Calculated properties

Q: What does PBEsol, with HSE06's band energies give for LiAlTe2 (lithium aluminum telluride) (I-42d) (carriers: holes)?
A: The percentage of hole resistivity due to acoustic phonon scattering (rounded to the nearest 5%) is 0.0 % and the hole DOS effective mass from the HSE06 band structure is 0.57 m_0.